Computed values

Task: estimate the r²SCAN+rVV10 result for the reaction Hf(NMe2)4 → Hf(NMe2)3* + NMe2* (dissociative adsorption) on bare Ge(100), with buckled dimers (p(2×2)) (1.28 nm² cell).
Answer: transition-state interatomic distance of the Hf–Ge bond made in the reaction 2.71 Å, transition-state interatomic distance of the N–Ge bond made in the reaction 1.92 Å, transition-state interatomic distance of the Hf–N bond broken in the reaction 3.16 Å and lower limit of the transition-state imaginary frequency 28 1/cm

Q: What does transition-state theory on optB88-vdW//r²SCAN+rVV10 give for tetrakis(tert-butoxo)hafnium adsorbed on bare (111) face of platinum (1.67 nm² supercell) (remark: not checked against measurements; its electronic state is in doubt)?
A: The kB T² d ln k_des/dT for molecular desorption at 250 °C is 2.33 eV, the log10 of the rate coefficient for molecular desorption in s⁻¹ at 150 °C is -5.5, the log10 of the rate coefficient for molecular desorption in s⁻¹ at 250 °C is -0.2, the log10 of the rate coefficient for molecular desorption in s⁻¹ at 350 °C is 3.4 and the log10 of the rate coefficient for molecular desorption in s⁻¹ at 450 °C is 6.0.

Task: estimate the PBEsol (partly with r²SCAN force constants) + T-matrix and Boltzmann transport result for a beryllium atom occupying a hafnium lattice site (BeHf) in baddeleyite-type hafnium oxide (1E20 defects/cm3 of charge -2, Be shifted off its lattice site (interstitial-like, adjacent vacancy), no phonon scattering by carriers, direction-averaged) (remark: the same calculation in r2SCAN missed its lab check on dopants that give free carriers; the defect's scattering is probably a little low; the host's anharmonic force constants fit less well than usual).
Answer: 300 K lattice thermal conductivity with phonon MFPs boundary-limited to 20 nm 4.43 W m-1 K-1, 300 K lattice thermal conductivity with phonon MFPs boundary-limited to 100 nm 6.42 W m-1 K-1 and 300 K lattice thermal conductivity with phonon MFPs boundary-limited to 1000 nm 8.67 W m-1 K-1

Q: What does r²SCAN with half a core hole give for an O atom (neighbours Ga at 1.82 Å (which has 4 O), Ga at 1.84 Å (5 O), Zn at 2.10 Å (4 O)) in amorphous InGaZnO4 (defect-free, quenched sample 2, 1 eV broadening, energy scale calibrated to ZnO's measured peak) (remark: not checked against measurements; a learned potential made the glass)?
A: The O K-edge absorption cross section at the 1st of 3 peaks is 1.36 Mb, the O K-edge XANES peak height (absolute cross section, 2nd of 3 peaks) is 0.90 Mb and the peak absorption cross section σ_peak at the oxygen K edge (3rd peak out of 3) is 0.88 Mb.

Task: estimate the rev-vdW-DF2//r²SCAN+rVV10 result for F2/a-SiO2 with 4.1 surface OH groups per nm² (0.69 intact molecules per nm²) (remark: the same calculation in r2SCAN+rVV10 missed its lab check; one small patch, and a learned potential made the glass; the surface is metastable, as it has a lower form; at best metastable, as a reacted form is lower in r2SCAN+rVV10).
Answer: E_ads (negative for stable adsorption) -0.38 eV

Q: What does LAK give for Cl-substituted O site in an a-HfO2 stack with TiN(001) electrodes on both sides and 5.2 more O per square nanometre (d = 2.3 Å from the electrode's outermost plane, interface 1, 1 Hf + 1 Ti coordination, 8.6×10¹³ cm^-2) (remark: one site in one model)?
A: The Bader electrons gained by the electrode from the defect is 0.36 and the net Bader charge of the Cl atom is -0.72 e.

Q: What does r²SCAN+rVV10 give for monoclinic (P21/c) ZrO2 with Ti on 6.25% of the cation sites (clamped to the polar phase's (001) plane at -3% biaxial strain, in its own lowest orientation, one quasi-random Zr30Ti2O64 cell) (remark: not checked against measurements)?
A: The mean strain-clamped static permittivity, electronic plus ionic is 19.7, the static ε^S33 in the film frame, long axis along the normal and twofold axis in the plane is 16.5, the ⟨ε∞⟩ is 5.04, the smallest eigenvalue of the static εr tensor at zero strain change is 16.2, the ε2^S (static, ε1^S ≤ ε2^S ≤ ε3^S, principal values) is 20.9 and the maximum principal static dielectric constant, strain-clamped is 22.1.

Task: estimate the HISS + transition-state theory with a kT/h prefactor result for an O vacancy in the interfacial region between an amorphous Al2O3 film and the ZnO(11-20) substrate (1.7 Å into the amorphous Al2O3 from interface 1, total charge +1, reaction: H in the O vacancy → the vacancy + H on a nearby anion) (remark: one path at one site in one model; not checked against measurements).
Answer: log10 of the ZPE-corrected forward rate constant in s⁻¹ at 125 °C -16.8, log10 of the ZPE-corrected forward rate constant in s⁻¹ at 400 °C -4.5, log10(k_reverse [s⁻¹]) at 125 °C, incl. ZPE 10.9 and log10(k_reverse [s⁻¹]) at 400 °C, incl. ZPE 12.0

Q: What does ωB97M-V//ωB97X-D3(BJ) give for the gas-phase dissociation Ge(OH)(acac)⁺ → Ge(acac)⁺ + OH (acac: acetylacetonato) (remark: not checked against measurements)?
A: The dissociation energy at 0 K is 1.78 eV.

Task: estimate the transition-state theory with Eckart tunneling on r²SCAN-D4//ωB97X-D3(BJ) result for the gas-phase reaction WF6 + cyclo[OSiH2OSiH2] → W(OSiH2OSiH2F)F5 (second reactant: a molecular model of a siloxane ring of two Si; surface modeled: silica) (remark: not checked against measurements; overstated, as the saddle lies below the reactants).
Answer: log10(k∞/cm³ molecule⁻¹ s⁻¹) at 100 °C -14.0, log10(k∞/cm³ molecule⁻¹ s⁻¹) at 200 °C -14.1, log10(k∞/cm³ molecule⁻¹ s⁻¹) at 300 °C -14.1 and log10(k∞/cm³ molecule⁻¹ s⁻¹) at 400 °C -14.1

Task: estimate the ωB97M-V//ωB97X-D3(BJ) result for gaseous In(acac) (name: (acetylacetonato)indium) (remark: not checked against measurements; the ion is at best metastable).
Answer: adiabatic electron affinity (AEA) -0.01 eV and anion vertical detachment energy 0.36 eV

Q: What does ωB97M-V//r²SCAN+rVV10 give for gaseous AlF2Br (remark: only r2SCAN+rVV10 has a lab check's verdict)?
A: The dimerization energy per dimer, negative if bound is -2.05 eV.

Q: What does r²SCAN+rVV10 give for the band of the antisymmetric C-H stretch of CH3 bonded to N (the higher in wavenumber of 2 such; 3 modes per cell) at the reacting site after the step N-H* + Hf(NMe2)4 → N-Hf(NMe2)3* + HNMe2 on AlN(10-10), with one NH2 on each top Al and one H on each top N (0.9 nm² cell) (remark: noisy force constants; the product may have lower forms)?
A: The harmonic wave number of the lowest-energy mode in the band is 3014 1/cm, the highest harmonic frequency in the band is 3055 1/cm, the harmonic infrared absorption frequency for surface-normal polarisation is 3019 1/cm and the harmonic IR band position for light polarized parallel to the surface is 3038 1/cm.

Q: What does r²SCAN+rVV10 give for Lu-doped polar orthorhombic HfO2 (Pca2₁) with Lu on 6.25% of cation sites and charge-compensating vacancies on 1.56% of O sites ((001) growth plane, 0% biaxial strain, disorder represented by a single quasi-random Hf30Lu2O63 supercell)?
A: The mean qB(Lu) is 2.21 e, the mean qB(Hf) is 2.73 e and the mean qB(O) is -1.37 e.

Q: What does CCSD(T)//ωB97X-D3(BJ) give for the gas-phase dissociative ionization e⁻ + NHBr → NH + Br⁺ + 2 e⁻ (remark: not checked against measurements)?
A: The 0 K thermochemical threshold energy is 13.77 eV.

Task: estimate the B3LYP-D4/C-PCM result for the first intermediate in the cleavage of the Ge–O bond of the GeO2 cluster model GeF3-OGe(OH)3 by H3PO4 in aqueous solution (3 further explicit waters, etchant at 1 mol/L, associative path; at this point: adduct).
Answer: distance between the central Ge and the leaving O 1.775 Å

Task: estimate the harmonic transition-state theory on RPBE//rev-vdW-DF2 result for the reaction CH3C(CH2)CHC(CH2)(CH3)O* → dmpd* + O* on Ru(10-15) (dmpd: 2,4-dimethylpentadienyl).
Answer: log10 k_fwd (s⁻¹) at 200 °C 5.8, log10 k_fwd (s⁻¹) at 300 °C 7.1, log10 k_fwd (s⁻¹) at 400 °C 8.1 and log10(k_rev/s⁻¹) at 300 °C, per site at unit coverages -10.1

Q: What does r2SCAN give for N at the coincidence-site interface formed by joining Mo(110) to Ti(0001) (lowest-energy site, 1 solute atom per 1.05 nm², 15:14 coincidence of surface unit cells, 0.4° in-plane rotation, Ti strained by 1.4% and -0.6%) (remark: an idealized interface, with no sites tried inside the Ti; the partner has distorted)?
A: The minimum N-Ti distance from the solute is 1.99 Å, the minimum N-Mo distance from the solute is 2.17 Å and the V_Vor(N solute) is 9.0 Å3.

Q: What does ωB97M-V//ωB97X-D3(BJ) give for the gas-phase dissociation ZnH(NEt2) → Zn(NEt2) + H (remark: not checked against measurements)?
A: The dissociation energy at 0 K is 3.55 eV.

Q: What does B2GP-PLYP-D3(BJ)//ωB97X-D3(BJ) give for the SiH2(OSiH3) + H⁻ channel of DEA to gaseous (SiH3)2O (remark: not checked against measurements)?
A: The 0 K thermochemical threshold energy is 3.35 eV.

Q: What does r²SCAN+rVV10//rev-vdW-DF2 give for Mo(CO)3/Mo(111) (remark: the same calculation in rev-vdW-DF2 missed its lab check)?
A: The formation energy referenced to solid Mo and gas-phase CH4, H2O and H2 is 3.15 eV.

Q: What does a collision-limit estimate on r²SCAN-D4//PBE0-D3(BJ) give for the gas-phase reaction AlMe3(PH3) → AlMe3 + PH3 (remark: not checked against measurements)?
A: The upper limit of log10 k∞ (k∞ in s⁻¹) at 200 °C is 12.3.

Task: estimate the rev-vdW-DF2 result for the surface reaction AlH3F* → AlH3* + F* on the Al-terminated γ-TiAl(110) surface (remark: this method puts whole depositions too far uphill; a bond is so stretched that an adsorbate may be little more than its pieces).
Answer: reaction energy for separately adsorbed reactants and products 0.73 eV

Q: What does ωB97M-V//ωB97X-D3(BJ) give for the gas-phase dissociation CF3CF=CHF⁺ → CF3CFCH⁺ (rearranged) + F (parent molecule: (Z)-1,2,3,3,3-pentafluoropropene) (remark: not checked against measurements)?
A: The dissociation energy at 0 K is 2.57 eV.

Task: estimate the HSE06 result for Sb on Zn's site in Zn2SnO4 (P4122) (on the 4c site with 4 O neighbours at a mean 1.99 Å) (remark: a further charge may be stable).
Answer: highest stable charge state 3 e and lowest stable charge state 0.00 e

Q: What does LAK with a full core hole on r²SCAN geometries give for an O atom (neighbours Ga at 1.82 Å (which has 4 O), Ga at 1.86 Å (5 O), In at 2.25 Å (6 O)) in amorphous In-Ga-Zn oxide (In:Ga:Zn = 1:3:2) (defect-free, quenched sample 1, 1 eV broadening, energy scale calibrated to ZnO's measured peak) (remark: not checked against measurements; a learned potential made the glass)?
A: The O K-edge absorption cross section at the 1st of 5 peaks is 0.98 Mb, the O K-edge XANES peak height (absolute cross section, 2nd of 5 peaks) is 1.03 Mb, the peak absorption cross section σ_peak at the oxygen K edge (3rd peak out of 5) is 0.82 Mb, the absolute height of the 4th of 5 oxygen K-edge XAS peaks is 0.56 Mb and the absolute height of the 5th of 5 oxygen K-edge XAS peaks is 0.35 Mb.

Task: estimate the transition-state theory on rev-vdW-DF2//r²SCAN+rVV10 result for the reaction Hf(OtBu)4 → Hf(OtBu)3* + OtBu* (Hf(OtBu)4 = tetrakis(tert-butoxo)hafnium) on bare (110) face of tungsten (1.48 nm² supercell, gas pressure 10 Pa) (remark: this method missed its lab check on sticking probabilities; crowded by its periodic images; with estimated vibrations).
Answer: common logarithm of the forward reaction rate coefficient (per second, from the adsorbed state) at 250 °C 8.9

Task: estimate the DD-PBE0 on HSE06 geometries result for a nitrogen–oxygen defect pair (N(i)–O(i)) in diamond cubic silicon (charge 0, spin 1/2, about Cs symmetry, nucleus: Si with 4 Si at 2.36 to 2.43 Å, 5.63 Å from the atom with the most spin) (remark: this charge is never the stable one).
Answer: atomic spin population (Voronoi partitioning) 0.051 electrons

Q: What does r²SCAN with HSE06 band edges + a polaron self-interaction correction give for a bismuth atom occupying a silicon lattice site (BiSi) in α-silicon nitride (6c site, 4-fold coordinated by nitrogen, average site–N distance 1.74 Å) (remark: spin-orbit coupling matters here, and is left out; a charge may not be stable; the host's gap may be too narrow; this method missed its lab check)?
A: The charge-state transition level (0/-) referenced to the VBM is 2.53 eV and the charge-state transition level (0/-) under the CBM is 3.60 eV.

Q: What does ωB97M(2)//PBE0-D3(BJ) give for the gas-phase reaction Hf(NMe2)3(SH) → Hf(NMe2)3 + SH (remark: not checked against measurements)?
A: The bond dissociation enthalpy (BDE) at 298 K is 427.1 kJ/mol.

Task: estimate the binary-encounter-Bethe (BEB) theory on Hartree-Fock orbitals with an ωB97M-V threshold result for gaseous LaCl2(SMe) (name: dichloro(methanethiolato)lanthanum) (remark: not checked against measurements; Hartree-Fock's electronic state may differ from DFT's).
Answer: maximum of the total ionization cross section σ_ion(E) for electron collisions 17.8 Å² and electron energy at the peak of the ionisation cross section 67 eV

Task: estimate the CCSD(T)//ωB97X-D3(BJ) result for SbF2Cl → SbFCl + F (gas phase) (remark: not checked against measurements).
Answer: dissociation energy at 0 K 4.87 eV